{"compound": "orthorhombic Ca1 Ga2 La1", "space_group": "No. 38", "method": "anisotropic Eliashberg theory in r2SCAN", "anisotropic Eliashberg Tc with the r2SCAN functional (incl. SOC correction, if any) [K]": 1.0}